Computed values

compound & symmetry & case & theory & theoretical lowest direct band-gap energy E_dir [eV] \\
\hline
monoclinic MgSbSe2I & C2/m & (010) surface plane, film thickness 6.1 Å & HISS+SOC & 1.301 \\
tetragonal SrSiAs2 & I-42d & (110) surface plane, film thickness 7.5 Å & GW (G₀W₀@r2SCAN) & 2.632 \\